Cs₂CoO₂ (C2/c)
functional: r2SCAN meta-GGA
volume per atom: 24.2 Å³/atom

Sr₂Bi₂O₃S₂ (C2)
functional: r2SCAN meta-GGA
volume per atom: 21.1 Å³/atom